{"formula": "C1 N1 S1 Sc3", "sg": "P-3m1, #164", "xc": "r2SCAN", "permittivity at 633 nm (ε1)": 6.2, "permittivity at 633 nm (ε2)": 6.3}
{"formula": "Hf1 Ir1 Mg1 Pd1", "sg": "F-43m, #216", "xc": "r2SCAN", "permittivity at 633 nm (ε1)": -6.2, "permittivity at 633 nm (ε2)": 8.3}